Computed values

| Formula | Space group | System | Theory | Remark | Result |
|---|---|---|---|---|---|
| low-density amorphous InGaZnO4 (5.53 g/cm³) | - | Ga atom (bonded to 4 O; 2.92 Å from the defect) at interstitial H (charge +1; as a hydroxyl; nearest metals Zn at 2.4 Å, In at 2.6 Å, In at 2.7 Å, Ga at 2.9 Å and In at 3.4 Å) | r2SCAN | not checked against measurements; a learned potential made the glass; includes a lasting rearrangement of the glass; without the cell's charged background, about 0.2 eV higher per unit of positive charge; with the core hole its sign may differ | initial-state Ga 1s core-level binding energy shift relative to the Ga average in the defect-free film 0.18 eV; defect-induced initial-state shift in the Ga 1s binding energy of the same atom -0.07 eV |
| c-elemental silicon | - | substitutional nitrogen atom complexed with a substitutional boron atom, charge -1, spin 1/2, about C3v symmetry, nucleus: Si with 1 B at 2.01 Å and 3 Si at 2.36 to 2.38 Å, 2.01 Å from the atom with the most spin, mean of 3 alike | DD-PBE0 on HSE06 geometries | sensitive to the k-mesh; the isotropic part lacks core polarization | ²⁹Si Fermi contact term 20.7 MHz; axial spin-dipolar term b of the ²⁹Si A-tensor (A∥ = a_iso + 2b) 0.42 MHz |
| AlMe2Cl adsorbed on α-quartz SiO2(0001) with 9.7 F per nm² | - | coverage 0.70 per nm², intact | ωB97M-V//r²SCAN+rVV10 | not checked against measurements; at best metastable, as a reacted form is lower in r2SCAN+rVV10 | binding energy relative to ½ (Me2AlCl)2 in the gas phase (negative = more stable than the free molecule) 0.14 eV |
| pair of neutral Y and W atoms in vacuum | - | lowest electronic state found, the interaction energy over the bare nuclei's repulsion | scalar-relativistic r²SCAN | not checked against measurements; lacks spin-orbit coupling, which matters here | screening function at r = 1.8 Å 9.57e-05; screening function at r = 2 Å -4.28e-05; screening function at r = 2.2 Å -9.84e-05 |
| aqueous-phase [MoCl(OH)(H2O)4]+ | - | octahedral, quartet | B3LYP-D4/C-PCM with 12 explicit outer waters | - | average molybdenum–chlorine bond length 2.432 Å; average Mo–OH bond length 2.058 Å; mean Mo–O(water) bond distance 2.184 Å; no. of H-bonds donated to outer H₂O 8; number of hydrogen bonds accepted from outer-sphere water molecules 5 |
| monoclinic (P21/c) ZrO2 with La on 3.12% of the cation sites and Nb on 3.12% of the cation sites | - | stress-free, one quasi-random Zr30LaNbO64 cell | r2SCAN | not checked against measurements | total energy difference with respect to the polar Pca2_1 polymorph -40.2 meV per formula unit |
| Si substituting for Ru at the Σ5 (210)[001] symmetric tilt grain boundary in CsCl-type RuAl | - | one solute atom per 1.19 nm² | PBEsol | not checked against measurements | segregation energy at the most stable site, relative to a substitutional site in bulk RuAl (negative = favorable segregation) -2.34 eV |
| Al at the Mo/TiN coincidence phase boundary, (110) plane of Mo against the Ti-terminated (111) plane of TiN | - | one solute atom per 0.98 nm², matched at 14:13 surface cells, rotated by 0.8°, TiN strained by 0.2% and -2.7% | r2SCAN | this method missed its lab check; an idealized interface, with no sites tried inside the TiN | Rice-Wang change in work of separation per solute atom, solute on the TiN fracture surface (negative if embrittling) 0.79 eV; W_sep(segregated) − W_sep(clean) per unit area, solute on the TiN fracture surface 0.13 J/m2 |
| an extra Na atom in organosilicate glass (SiCOH) with CH2 as a quarter of its bridges | - | charge 0, mean over cells' lowest sites | PBEsol on r²SCAN geometries | not checked against measurements; the glass is a bond-switching model; charge or spin leaves the guest in some cells | solution energy relative to bulk Na 0.81 eV; insertion energy relative to an isolated Na atom -0.34 eV |
| CH3NH2 adsorbed on Si-terminated tetragonal WSi2(112) | - | - | RPBE//rev-vdW-DF2 | the same calculation in rev-vdW-DF2 missed its lab check | E_ads (negative if bound) -0.75 eV; E_form (ref. CH4(g), NH3(g), H2(g)) 0.41 eV |
| adsorbate-free Cu(111) | - | Ti atom (bonded to 4 Br, and to 3 Cu of the surface) of intact adsorbed TiBr4, coverage 1.14 per nm² | r²SCAN on r²SCAN+rVV10 geometries | - | initial-state Bader charge of Ti (no core hole) 1.61 e; Bader charge on Ti in the core-hole state, including the charge of the hole 1.24 e; change in adsorbate Bader electron population from the ground state to the core-hole state (overestimates electron transfer) 1.24 |
| gas-phase dissociative ionization e⁻ + Hf(OMe)3(SMe) → Hf(OMe)2(SMe) + OCH3⁺ (rearranged) + 2 e⁻ | - | - | ωB97M-V//ωB97X-D3(BJ) | not checked against measurements | 0 K thermochemical threshold energy 12.37 eV |
| gas-phase reaction NiF2 + H2 → NiHF + HF | - | - | CCSD(T)//PBE0-D3(BJ) | not checked against measurements; the program warned about an electronic state; oxidative addition wasn't searched | ΔH‡ (298 K), one step, relative to separated reactants 73.8 kJ mol⁻¹ |
| gaseous TaCl2(OMe)⁻ | - | doublet, anion of: dichloro(methoxo)tantalum | r²SCAN-D4//ωB97X-D3(BJ) | - | relative electronic energy of the quartet state (doublet = 0) 0.11 eV |
| polar orthorhombic (Pca21) HfO2 with Zr on 25% of the cation sites, with the dopants filling adjacent cation planes in turn, normal to the polar phase's c axis | - | stress-free, Hf24Zr8O64 cell, uniform polarization reversal through the tetragonal structure | r2SCAN | not checked against measurements | polarisation switching barrier 72.6 meV per formula unit; reaction energy of polarization switching, E_final − E_initial, without dopant rearrangement 0.0 meV per formula unit; spontaneous polarization P_s (half the switched charge along c) 52.1 μC/cm2 |
| bare RuO2(110) slab | - | full inhibitor layer of aniline (bound by aniline → C6H6N* + H*), 1.18 nm² cell, 1.7 molecules per nm² | r²SCAN+rVV10 | another form of the layer is likelier | work function Φ 4.57 eV |
| Mo((CH3)3CN)2(N(CH3)2)2 adsorbed on Mo(110) precovered with 9.1 NH per nm² | - | 1.75 nm² cell | r²SCAN+rVV10//rev-vdW-DF2 | the same calculation in rev-vdW-DF2 missed its lab check on clean surfaces; it may split as it lands; it binds differently on the clean surface | coverage-induced change in adsorption energy from the clean surface (positive if weaker) 3.99 eV |
| calcium difluoride | No. 225 | interstitial ruthenium atom | HSE06 | a lower state may be missing; a charge may not be stable; a further charge may be stable; this method missed its lab check | lowest stable charge state q -3 e |
| an isolated pair of neutral Ti and Ag atoms | - | lowest electronic state found, relative to the separate atoms | scalar-relativistic MP2 | not checked against measurements; less sure, as one determinant describes the pair poorly | energy relative to the separated atoms at R = 2.2 Å -0.604 eV |
| theta-aluminium oxide | - | vacancy on the oxygen sublattice, charge +1, spin 1/2, on the O site with 3 Al at a mean 1.83 Å, about Cs symmetry, nucleus: Al with 5 O at 1.84 to 1.97 Å, 3.43 Å from the atom with the most spin, mean of 2 alike | HSE06 | this charge is never the stable one; the isotropic part lacks core polarization | ²⁷Al isotropic hyperfine coupling constant 42.5 MHz; ²⁷Al anisotropic hyperfine constant b (A∥ = a + 2b) 5.89 MHz |
| freestanding Hf0.5Zr0.5O2 membrane with (100) faces and 4 cation layers, derived from the polar oIII polymorph (Pca2_1) | - | polar axis c, Hf and Zr in alternate planes, bare | HSE06 on r²SCAN+rVV10 geometries | not checked against measurements | parent-crystal ΔE vs. bulk monoclinic (P21/c) 66.5 meV per cation |
| scandium at the (10-12)[1-210] symmetric tilt grain boundary in hcp ruthenium | - | substituting for Ru 3.4 Å from the boundary plane, one solute atom per 0.69 nm² | r2SCAN | this method missed its lab check | energy of the segregated solute minus that of the solute on a substitutional site in bulk Ru -0.30 eV |
| SiCl4 adsorbed on hydroxylated wurtzite ZnO(0001) with 5.6 bridging OH per nm² | - | coverage 0.92 per nm², intact | RPA+rSE@PBEsol//r²SCAN+rVV10 | not checked against measurements; the slab has an unscreened polarization field; at best metastable, as a reacted form is lower in r2SCAN+rVV10; a bond of the surface opens | adsorption energy E_ads (negative = exothermic) -1.66 eV |
| pair of neutral Tc and Ag atoms in vacuum | - | lowest electronic state found, relative to the separate atoms | scalar-relativistic MP2 | not checked against measurements; less sure, as one determinant describes the pair poorly | energy relative to the separated atoms at R = 0.45 Å 3953.4 eV; energy relative to the separated atoms at R = 1.4 Å 34.83 eV; energy relative to the separated atoms at R = 1.6 Å 14.99 eV; energy relative to the separated atoms at R = 2.4 Å -1.073 eV |